Calculated properties

- Sr2Bi2O5 [P21/c, #14]: DFT (r2SCAN) mean electron mass 0.96 m_e
- C11H11NO3S2 [P-1, #2]: r2SCAN+rVV10 mean electron mass 6.60 m_e
- Tl2TiBr6 [Fm-3m]: r2SCAN+rVV10 mean electron mass 1.70 m_e
- magnesium dichromate [P21, #4]: DFT (r2SCAN) mean electron mass 11.00 m_e